DFT results

bare W(110), Mo atom (in C12H30MoN4; bonded to 4 N, and to W of the surface) of reacted Mo(NtBu)2(NMe2)2 (split into C10H24MoN3 (on W) and C2H6N (on W)), coverage 0.67 per nm²
functional: r2SCAN+rVV10
remark: other products may be lower
Mo-N bond length (min): 1.99 Å
longest Mo–N bond: 2.59 Å
interatomic distance of the Mo-W bond (adsorbate to substrate): 2.66 Å
height relative to the topmost heavy atom of the surface before adsorption: 2.3 Å